Calculated properties

Q: What does r2SCAN+rVV10 give for the reaction Si-O + HCl → Si-Cl + H-O of one molecule with one Si-O bond in amorphous SiO2 (at one 1.62 Å bond picked as typical, with the attacked Si bonded to 4 O, and the leaving O to 2 Si at an angle of 142° to the bond) (remark: a learned potential made the glass)?
A: The ΔZPE of the pre-reaction complex (vs. free molecule + bare glass) is 0.06 eV, the zero-point vibrational energy (ZPVE) correction to the saddle-point energy relative to the free molecule and the gas-free glass is 0.09 eV and the ZPE(products) − ZPE(free reactant molecule) − ZPE(empty glass) is 0.14 eV.

Q: What does PBEsol ΔSCF on r2SCAN+rVV10 geometries give for a surface O atom (bonded to 3 Mo, and to Zr of the adsorbate; 0.1 Å above the adsorbate-free surface's top heavy atom; one of 2 alike) beside reacted ZrCp(NMe2)3 (split into C9H17N2Zr (on Mo and O) and C2H6N (on Mo)) on 0.5 ML O(3-fold hollow)/Mo(110)-(2×1) (coverage 0.89 per nm²) (remark: its lab check passed, but had no case like this; other products may be lower)?
A: The O 1s core-level binding energy relative to EF (calibrated against one experimental peak) is 530.97 eV.

Q: What does B2GP-PLYP-D3(BJ)//ωB97X-D3(BJ) give for the gas-phase dissociative ionization e⁻ + BH2(OiPr) → BH2⁺ + OiPr + 2 e⁻ (remark: not checked against measurements)?
A: The 0 K thermochemical limit for the reaction is 14.25 eV.

Task: estimate the rev-vdW-DF2 result for dissociation of adsorbed CH2CHCH2 into adsorbed CH2CCH2 and an adsorbed H atom on Si-terminated IrSi(011) (axes b < a < c).
Answer: dTS(C-H), breaking bond 1.66 angstrom, ν‡ (magnitude of the imaginary frequency, fixed slab) 1088 1/cm, net Bader charge on the adsorbate in the activated complex -0.93 e and zero-point energy correction to the forward activation energy -0.18 eV

Q: What does ωB97M-V/SMD//B3LYP-D4 give for Si-O bond breaking by NH2O⁻(aq) in SiO2 modeled as a Si(OSiH3)2F-OSiH3 cluster (3 further explicit waters, etchant at 1 mol/L, associative path) (remark: this method missed its lab check)?
A: The gas-phase electronic contribution to ΔG‡ at 25 °C is 118.0 kJ/mol, the implicit solvation contribution to the free energy barrier at 25 °C is -59.7 kJ/mol, the ΔZPVE term in ΔG‡ (25 °C) is -3.3 kJ/mol, the finite-temperature enthalpy correction to the Gibbs free energy barrier (without ZPVE) at 25 °C is -3.9 kJ/mol and the activation entropy term −TΔS‡ at 25 °C is 9.0 kJ/mol.

Task: estimate the r2SCAN+rVV10 result for the etch step (*Si)2(*SiCl)CCl + HCl(g) → (*Si)(*SiCl)CHCl + *SiCl (HCl breaking the C-Si back bond; C in place of the reacting Si atom) on Si(100)(2×1) with two Cl atoms per dimer (one on each Si) (1.18 nm² cell) (remark: this method missed its lab check on barriers; a higher saddle may lie on the way).
Answer: E_act (adsorbed reactants → TS) 1.92 eV, transition state energy ETS referenced to the free reactants 1.75 eV, backward barrier 1.99 eV and overall reaction barrier, taken as the greatest climb from any state to one after it 1.92 eV

Task: estimate the rev-vdW-DF2//r2SCAN+rVV10 result for the reaction PH3(g) → PH2* + H* (dissociative adsorption; PH2 goes to the Si atom and H to the Sb atom) at the two atoms of one dimer (bare Si and bare Sb) on clean silicon (001) surface with a 2×1 reconstruction (2.36 nm² cell) (remark: r2SCAN+rVV10 missed its lab check on barriers; the adsorbed state is at another site).
Answer: barrier height referenced to the adsorbed state 1.30 eV

Q: What does r2SCAN-D4/SMD//B3LYP-D4 with 12 explicit outer waters give for the aqueous equilibrium [Cu(SO4)(H2O)5] + SO4²⁻ ⇌ [Cu(SO4)2(H2O)4]²⁻ + H2O (ligand, in any protonation state: sulfate) (remark: the same calculation in ωB97M-V/SMD missed its lab check; the method's mean absolute error on like measurements is 1.9 log units)?
A: The decadic logarithm of the complexation constant at 25 °C is 2.1.

Q: What does rev-vdW-DF2//r2SCAN+rVV10 give for the etch reaction Cu(s) + HCl(g) + NH3(g) → CuCl(NH3)(g) + 0.5 H2(g) of Cu(s) (Fm-3m) (remark: only r2SCAN+rVV10 has a lab check's verdict)?
A: The overall ΔE per removed atom is 0.16 eV.

Q: What does ωB97M-V//ωB97X-D3(BJ) give for gaseous BH2(PH3) (name: dihydrido(phosphine)boron) (remark: not checked against measurements)?
A: The IE_v is 6.87 eV, the adiabatic IE is 6.63 eV, the AEA with rearrangement upon electron attachment is 2.96 eV and the VDE of the rearranged anion is 3.34 eV.

Task: estimate the r2SCAN+rVV10 result for the reaction N-H* + W(NtBu)2(NMe2)2 → N-W(NtBu)2(NMe2)* + HNMe2 (first ligand exchange) on β-Si3N4(0001) with 6.0 NH2 and 6.0 NH per nm² (1.50 nm² cell) (remark: not checked against measurements).
Answer: adsorption energy before reaction (negative if bound) -0.83 eV, energy of reaction between isolated reactants and isolated products -0.61 eV, reaction energy at the most stable site found, from separated reactants to separated products -0.69 eV, reaction energy excluding product desorption (separated reactants to adsorbed products) -0.62 eV and E_des (product) 0.02 eV

Q: What does rev-vdW-DF2 give for SiHF2 adsorbed on Si-terminated C49-TiSi2(021) (axes a < c < b)?
A: The net adsorbate charge (Bader partitioning of the electron density) is -0.44 e, the change in work function due to adsorption of one adsorbate per 1.36 nm² is 0.15 eV and the wavenumber of the stiffest harmonic adsorbate mode is 1760 1/cm.